Crystal; Case; Method; Remark; Axial hyperfine parameter b of ⁹¹Zr (defined by A∥ = a + 2b) [MHz]
monoclinic ZrO₂; missing Zr atom (v_Zr), charge -3, spin 1/2, about C1 symmetry, nucleus: Zr with 7 O at 1.96 to 2.32 Å, 4.68 Å from the atom with the most spin; HSE06; "this charge is never the stable one; the isotropic part lacks core polarization"; -0.32